DFT results

According to HSE06, a (0001)-oriented film of Rh₃Ta (about 11 Å thick, with Cu for the outermost Rh) has a work function of 4.4 eV.
According to r2SCAN, Ir₂RuW₃ in P4/mmm has a lattice constant a of 2.767 Å, a lattice constant c of 11.63 Å, a density of 19.34 g/cm³, a mean distance to the nearest neighbour of 2.742 Å and a shortest distance between two atoms of 2.731 Å.
At the r2SCAN level, a neutral missing Y atom (v_{Y}) (site 2 of 3) in Y₅CS₅ in P-1 (33-atom cell) shows a density of states within about 0.4 eV of the Fermi level of 0.017 states/eV per atom.
According to r2SCAN, BaPd2Ga in P63/mmc has a volume of 24 Å³ per atom.
At the r2SCAN level, a neutral As-on-N antisite (As_{N}) (next to 1 Al and 3 Ga) in AlGa₃N₂As₂ in Pm (32-atom cell, from the pure elements) shows a formation energy of -0.5 eV.
According to r2SCAN, an isolated sheet of Ga₂S₃ has an electron affinity of 4.6 eV.
According to MACE-MPA-0 (machine-learned potential), GaLa₃O in P4/mmm (remark: doubtful: it relaxed to a cell whose proportions differ from the given one's by over 8%; without LO-TO splitting) has a highest zone-center phonon of 254 cm⁻¹.
According to HSE06, Sn substituting for In (site 2 of 2) in In2GaAl3As6 in P3m1 (1 in 8) (remark: doubtful) has a substitution energy of 1.4 eV.